With DFT (LDA), we obtain for C₂H₃N (P2₁/c) (at 3 GPa) a mean electron mass of 1.25 electron masses.
With DFT (r2SCAN), we obtain for CuAgC₄N₆ (Amm2) (+2% biaxial strain in the (001) plane) a longest distance from Ag to its first shell of neighbours of 2.032 Å.